First-principles data

the gas-phase dissociative electron attachment e⁻ + Si(NMe2)(OMe)3 → Si(OMe)3⁻ + NMe2 was studied in r²SCAN-D4//ωB97X-D3(BJ) (remark: not checked against measurements), where its thermochemical threshold energy at 0 K equals 2.77 eV.